DFT results

At the MS-PBEl level, SrO4 in C2/c (remark: doubtful: it includes the strain energy of another functional's geometry) shows a formation energy of -0.92 eV per atom. According to r2SCAN+rVV10, IrCo5 in P-62m has a formation energy of 0.00 eV per atom. According to BLYP, Y2CN2O2 in P63/mmc (remark: doubtful: it includes the strain energy of another functional's geometry) has a formation energy of -2.45 eV per atom. According to LDA, KSrP in P4/nmm has a formation energy of -0.74 eV per atom. At the r2SCAN level, MgNi5Al2 in I4/mmm shows a formation energy of -0.38 eV per atom. According to PBEsol, ordered PbSe0.8Te0.2 in P-6m2 has a formation energy of -0.36 eV per atom. At the r2SCAN level, InBiS2 in C2/m (remark: doubtful: it includes the strain energy of another functional's geometry) shows a formation energy of -0.54 eV per atom. At the LDA level, Cd2PbSe2Te in P3m1 shows a formation energy of -0.34 eV per atom.